Calculated properties

With DFT-PBEsol, we obtain for Al₂Ho (Fd3̄m) (remark: not the ground state) a heat of formation of -0.4 eV per atom.
With hybrid DFT (HSE06), we obtain for Sr4As2O (I4mm) (remark: doubtful: it includes the strain energy of another functional's geometry) a heat of formation of -1.7 eV per atom.
Calculations on RuCu4Ni4 (I4/mmm) with SevenNet-l3i5 (machine-learned potential) yield a heat of formation of 0.1 eV per atom.
Calculations on Fe₂Ir₅Ni₂Si (P4/mmm) with DFT (LDA) yield a heat of formation of -0.1 eV per atom.
Calculations on CMoNTa (R3̄m) with AM05 (remark: doubtful: it includes the strain energy of another functional's geometry) yield a heat of formation of -0.6 eV per atom.
With WC, we obtain for RbLi3S2 (C2/m) (remark: doubtful: it includes the strain energy of another functional's geometry) a heat of formation of -1.2 eV per atom.
Calculations on La4Zn4Al3In (Pm) with DFT-PBEsol yield a heat of formation of -0.4 eV per atom.
Calculations on Al₂C₅Mo₂Ru (R3m) with DFT-PBEsol yield a heat of formation of 0.3 eV per atom.
Calculations on Cd₂PbSe₄Zn (P1) (P1-ordered, unlike-pair fraction 54%) with PET-OMat-S+D3(BJ) (machine-learned potential) yield a heat of formation of -0.5 eV per atom.
With GAM, we obtain for Al₂GaPt₆Zn₃ (Cmmm) (remark: doubtful: it includes the strain energy of another functional's geometry) a heat of formation of -0.7 eV per atom.
With PET-OMat-S (machine-learned potential), we obtain for CrAs2 (Pa-3) a heat of formation of 0.1 eV per atom.
Calculations on Ga₂LaPt₄Zn (R3̄m) with DFT-PBEsol yield a heat of formation of -0.8 eV per atom.
With DFT (r2SCAN), we obtain for CoSc₅ (C2/m) a heat of formation of -0.1 eV per atom.
Calculations on Lu₃N₂Sn₂Ti (P3m1) with r2SCAN+SOC yield a heat of formation of -1.2 eV per atom.
Calculations on Cu₃Nb (Pm3̄m) with MACE-MPA-0 (machine-learned potential) yield a heat of formation of 0.3 eV per atom.
With DFT-PBEsol, we obtain for Ag₃Ge (Pmmn) a heat of formation of 0.1 eV per atom.